Computed values

optB88-vdW//rev-vdW-DF2 run on Al(CH3CH(CH2)CH3)2(N(CH3)2) adsorbed on Al-terminated D023-ZrAl3(110) (remark: the same calculation in rev-vdW-DF2 missed its lab check; some starts fell apart, so it may be short-lived) finished: adsorbate binding energy (negative = attractive) = -2.13 eV, E_f (vs. Al(s), CH4(g), NH3(g), H2(g)) = 4.33 eV
r²SCAN+rVV10//rev-vdW-DF2 run on I* on Si-terminated CoSi2(111) with Co preadsorbed at a coverage of 5.4 nm⁻², 1.12 nm² cell (remark: the same calculation in rev-vdW-DF2 missed its lab check on clean surfaces; may include the slab's own magnetism) finished: adsorbate binding energy (negative = attractive) = -3.09 eV, change in adsorbate binding energy from the clean surface (positive = weakened, negative = strengthened) = -0.45 eV
HSE06-D3//r²SCAN+rVV10 run on O3 on clean β-Si3N4(10-10), coverage 0.76 per nm², intact (remark: not checked against measurements; a bond of the surface opens) finished: electronic adsorption energy ΔE_ads, exothermic negative = -6.50 eV
RPBE-D3//r²SCAN+rVV10 run on ZnEt2 adsorbed on fluorinated hexagonal La2O3(0001), with 15.0 F per nm², coverage 0.83 per nm², intact (remark: not checked against measurements; one of several forms of this termination; the surface is metastable, as it has a lower form) finished: electronic adsorption energy ΔE_ads, exothermic negative = -0.49 eV
ωB97M-V//r²SCAN+rVV10 run on RuCp2 adsorbed on GaN(0001), with three F for every four top Ga atoms, coverage 0.95 per nm², intact (remark: not checked against measurements; the slab has an unscreened polarization field; a bond of the surface opens) finished: electronic adsorption energy ΔE_ads, exothermic negative = -1.43 eV
rev-vdW-DF2 run on Si3H8 adsorbate on RhSi(011) in the MnP structure type (axis setting b < a < c), Si-terminated and precovered with 7.6 Cl atoms per nm², 1.58 nm² cell (remark: this method missed its lab check on clean surfaces; an adsorbed state may be short-lived) finished: adsorbate binding energy (negative = attractive) = -0.37 eV
rev-vdW-DF2 run on Si2H6 adsorbed on Ru(10-15) precovered with 2.4 Me-amd per nm², 1.69 nm² cell, Me-amd: N,N'-dimethylacetamidinate (remark: this method missed its lab check on clean surfaces; an adsorbate has partly split; an adsorbed state may be short-lived; it may split as it lands) finished: adsorbate binding energy (negative = attractive) = -4.01 eV
RPBE//rev-vdW-DF2 run on IrF6 adsorbed on Ir(211) precovered with 3.7 B per nm², 1.09 nm² cell (remark: the same calculation in rev-vdW-DF2 missed its lab check on clean surfaces) finished: adsorbate binding energy (negative = attractive) = -3.09 eV